First-principles data

Task: estimate the r2SCAN meta-GGA result for PuAgCd (P-6m2).
Answer: colour CIELAB (L*) 80, colour CIELAB (a*) 2, colour CIELAB (b*) -1 and colour CIELAB (C*) 3

Q: What does r2SCAN meta-GGA give for CaRhCuGe₂ (#119)?
A: The field gradient Vzz (Cu) is 1.99 ×10²¹ V/m², the field gradient's asymmetry (Cu) is 0.00, the quadrupole coupling size (Cu) is 10.6 MHz, the highest NQR line (Cu) is 5.29 MHz, the field gradient Vzz (Ge) is -5.81 ×10²¹ V/m² and the field gradient's asymmetry (Ge) is 0.99.

Task: estimate the GW (G0W0@r²SCAN) result for Mg₆CdZnO₈ (#123).
Answer: quasiparticle weight at valence top 0.80, quasiparticle weight at conduction bottom 0.84 and calculated band gap with spin-orbit coupling 3.69 eV

Task: estimate the r2SCAN meta-GGA result for Li₅US₅ (#12).
Answer: electrons per atom (filled shells, U 6d) 2.8, electrons per atom (filled shells, U 5f) 2.9, band centre from the valence band top (filled shells, U 5f) -0.96 eV, electrons per atom (filled shells, S 3p) 4.8 and band centre from the valence band top (filled shells, S 3p) -2.05 eV

Task: estimate the r2SCAN meta-GGA result for Pt₆AgAuB₂ (#191).
Answer: resistivity times mean free path along worst axis 12.1 ×10⁻¹⁶ Ω m²

Task: estimate the r2SCAN meta-GGA result for Ca₃Ag₂In (#123).
Answer: unscreened plasma energy of free electrons 5.51 eV, least unscreened plasma energy over polarisations 4.41 eV, lowest plasmon 10.39 eV, plasmonic quality −ε1/ε2 at 633 nm 0.99, sunlight absorbed by an opaque piece 31 % and daylight through a 10 nm film 49 %

Q: What does r2SCAN meta-GGA give for Li₂AgPS₄ (#31)?
A: The electrons per atom (filled shells, Ag 4d) is 9.9, the band centre from the valence band top (filled shells, Ag 4d) is -2.57 eV, the electrons per atom (filled shells, P 3p) is 2.8, the electrons per atom (filled shells, S 3p) is 4.8 and the band centre from the valence band top (filled shells, S 3p) is -2.40 eV.

Q: What does r2SCAN meta-GGA give for Y₂GaP (#63)?
A: The absorption of a small sphere in water (400 to 700 nm) is 13 μm²/μm³ and the absorption of a small sphere in water (700 to 1350 nm) is 8.1 μm²/μm³.